Simulation summary

Calculations on an O atom (in CHFeO2; bonded to C and Fe; accepting an H bond from O; one of 2 alike) of the adsorbed product of the step O-Fe(C5H5)* + HCOOH → O-Fe(O2CH)* + CpH (earlier: FeCp2 binds at O-H and loses Cp as CpH) on α-cristobalite SiO2(101) with 4.9 Q³ silanols/nm² (at a coverage of 0.61/nm²) with HSE06 ΔSCF on r2SCAN+rVV10 geometries (remark: its lab check passed, but had no case like this; the product may have lower forms; less sure, as electrons probably drifted into a level that the hole pulls down) yield an EB(O 1s) (adsorbate-free surface E_vac = 0, calibrated to one experimental line) of 538.02 eV and an O 1s BE shift from the substrate signal of 0.06 eV.
With r2SCAN ΔSCF on r2SCAN+rVV10 geometries, we obtain for a surface O atom (bonded to 2 Hf, and to C of the adsorbate; 0.1 Å below the adsorbate-free surface's top heavy atom) beside intact adsorbed hexafluoroacetylacetone (enol) on fluorinated (001) surface of monoclinic HfO2 with a bridging F coverage of 7.6 nm⁻² (at a coverage of 0.95/nm²) (remark: its lab check passed, but had no case like this; one of several forms of this termination; the surface is metastable, as it has a lower form; at best metastable, as a reacted form is lower) an EB(O 1s) (adsorbate-free surface E_vac = 0, calibrated to one experimental line) of 537.96 eV, an O 1s BE shift from the substrate signal of 1.52 eV, an O 1s initial-state shift vs. the substrate line of 1.00 eV and a relaxation contribution to the O 1s chemical shift with respect to the substrate peak of 0.52 eV.
With r2SCAN ΔSCF on r2SCAN+rVV10 geometries, we obtain for a surface O atom (bonded to 3 Zr, and to Hf of the adsorbate; 0.8 Å below the adsorbate-free surface's top heavy atom) beside the adsorbed product of the step Hf(NMe2)3* → Hf(NMe2)2* + NMe2* (earlier: Hf(NMe2)4 dissociates at its bond to NMe2) on bare monoclinic-phase ZrO2 (-111) substrate (at a coverage of 0.75/nm²) (remark: its lab check passed, but had no case like this; the product may have lower forms) an EB(O 1s) (adsorbate-free surface E_vac = 0, calibrated to one experimental line) of 535.56 eV, an O 1s BE shift from the substrate signal of 0.41 eV, an O 1s initial-state shift vs. the substrate line of 0.32 eV and a relaxation contribution to the O 1s chemical shift with respect to the substrate peak of 0.09 eV.
With PBEsol ΔSCF on r2SCAN+rVV10 geometries, we obtain for a surface O atom (bonded to 2 Al, and to Al of the adsorbate; level with the adsorbate-free surface's top heavy atom) beside the adsorbed product of the step O-H* + AlBr3 → O-AlBr2* + HBr on hydroxyl-terminated α-Al2O3(0001) at a bridging OH coverage of 15.3 nm⁻² (at a coverage of 0.73/nm²) (remark: its lab check passed, but had no case like this; the product may have lower forms) an EB(O 1s) (adsorbate-free surface E_vac = 0, calibrated to one experimental line) of 534.21 eV and an O 1s BE shift from the substrate signal of -0.13 eV.